Computed values

| Formula | Symmetry | Case | Method | Result |
|---|---|---|---|---|
| GaBNAs | P-6m2 | +1% biaxial strain in the (0001) plane | r²SCAN+rVV10 | strain energy E_s 5.275 meV atom⁻¹; mean biaxial stress (tension positive) 5.181 GPa |
| LaBi2O4Br | P4/mmm, no. 123 | uniaxial ε_[100] = +1.6%, ε_⊥ = 0 | WC | strain energy E_s 2.243 meV atom⁻¹; uniaxial stress (tension positive) 2.479 GPa |
| Mo2Pd5Ir | Amm2, no. 38 | under +2.25% shear between [100] and [001] | SevenNet-0 (machine-learned potential) | strain energy E_s 1.583 meV atom⁻¹; shearing stress 1.472 GPa |
| BiSbAlS4Br | Cm, no. 8 | (001) in-plane biaxial strain of -2.4%, no out-of-plane cell relaxation | MACE-MPA-0+D3(BJ) (machine-learned potential) | strain energy E_s 10.12 meV atom⁻¹; mean biaxial stress (tension positive) -3.086 GPa |
| 4H-SnS2 | - | under biaxial strain of +3% in the (0001) plane | rev-vdW-DF2 | strain energy E_s 16.61 meV atom⁻¹; mean biaxial stress (tension positive) 3.768 GPa |
| B2NP | P-4m2 | +1% biaxial strain in the (001) plane | DFT (r2SCAN) | strain energy E_s 2.587 meV atom⁻¹; mean biaxial stress (tension positive) 4.991 GPa |
| RuAsP | Pmn21, no. 31 | (001) in-plane biaxial strain of +3%, no out-of-plane cell relaxation | BEEF-vdW | strain energy E_s 31.76 meV atom⁻¹; mean biaxial stress (tension positive) 9.992 GPa |
| ordered CuAlS1.5Te0.5 | C2, no. 5 | under biaxial strain of +1.5% in the (100) plane | PET-MAD-S 1.6 (machine-learned potential) | strain energy E_s 2.229 meV atom⁻¹; mean biaxial stress (tension positive) 1.157 GPa |
| AgAlO2 | P63/mmc, no. 194 | under +3.38% shear between [11-20] and [0001] | MACE-MPA-0 (machine-learned potential) | strain energy E_s 1.312 meV atom⁻¹; shearing stress 1.078 GPa |
| WPt5 | P-62m, no. 189 | uniaxial ε_[1-100] = +3%, ε_⊥ = 0 | EAM (force field) | strain energy E_s 11.75 meV atom⁻¹; uniaxial stress (tension positive) 7.271 GPa |
| LaBiO2Se | P21/m, no. 11 | +1.5% uniaxial deformation along [001] | DFT (r2SCAN) | strain energy E_s 1.651 meV atom⁻¹; uniaxial stress (tension positive) 1.656 GPa |
| Ga3PAs2 | P3m1 | +1% uniaxial strain along [0001] | DFT (r2SCAN) | strain energy E_s 0.892 meV atom⁻¹; uniaxial stress (tension positive) 1.525 GPa |
| BaWSe4 | I41/amd, no. 141 | under biaxial strain of -1% in the (001) plane | DFT (r2SCAN) | strain energy E_s 0.965 meV atom⁻¹; mean biaxial stress (tension positive) -0.438 GPa |
| InScAl3N5 | R3m | -2.4% uniaxial strain along [0001] | MACE-MPA-0 (machine-learned potential) | strain energy E_s 6.129 meV atom⁻¹; uniaxial stress (tension positive) -6.429 GPa |
| MgO | Fm-3m | +0.75% uniaxial strain along [111] | DFT-PBEsol | strain energy E_s 0.526 meV atom⁻¹; uniaxial stress (tension positive) 2.482 GPa |
| InSbSe3 | Cmc21 | -3% uniaxial strain along [100] | DFT (LDA) | strain energy E_s 5.701 meV atom⁻¹; uniaxial stress (tension positive) -2.416 GPa |
| LiCuGa2Se2S2 | C2, no. 5 | under biaxial strain of -2.4% in the (010) plane | PET-OMat-S+D3(BJ) (machine-learned potential) | strain energy E_s 5.464 meV atom⁻¹; mean biaxial stress (tension positive) -1.807 GPa |
| ZrSSe | P21/m, no. 11 | under biaxial strain of -1.5% in the (100) plane | r²SCAN+D3(BJ) | strain energy E_s 5.296 meV atom⁻¹; mean biaxial stress (tension positive) -2.386 GPa |
| TaNb5S6 | P-31m, no. 162 | under biaxial strain of +3% in the (0001) plane | MACE-MPA-0 (machine-learned potential) | strain energy E_s 24.01 meV atom⁻¹; mean biaxial stress (tension positive) 8.034 GPa |
| Y2Ru2Zn | Immm, no. 71 | under +1.2% shear between [010] and [100] | PET-MAD-S 1.6 (machine-learned potential) | strain energy E_s 0.393 meV atom⁻¹; shearing stress 0.511 GPa |
| GeSi5 | I-4m2 | -3% uniaxial strain along [110] | DFT-PBEsol | strain energy E_s 6.639 meV atom⁻¹; uniaxial stress (tension positive) -3.312 GPa |
| ErFe2Si2 | I4/mmm, no. 139 | under biaxial strain of -1% in the (001) plane | SevenNet-l3i5 (machine-learned potential) | strain energy E_s 2.034 meV atom⁻¹; mean biaxial stress (tension positive) -2.151 GPa |
| GeBiTe2Se | C2 | +1% biaxial strain in the (001) plane, other dimensions held | r²SCAN+D3(BJ) | strain energy E_s 1.650 meV atom⁻¹; mean biaxial stress (tension positive) 0.805 GPa |
| SnSi2 | I41/amd, no. 141 | under biaxial strain of -1.5% in the (001) plane | DFT-PBEsol | strain energy E_s 4.279 meV atom⁻¹; mean biaxial stress (tension positive) -1.904 GPa |